Calculated properties

We ran r2SCAN on a sheet of SnSe (+1.5% biaxial strain in its plane) (remark: doubtful: it relaxed to a cell whose proportions differ from the given one's by over 8%) and found that its average in-plane stress (tensile positive) is 0.609 N/m.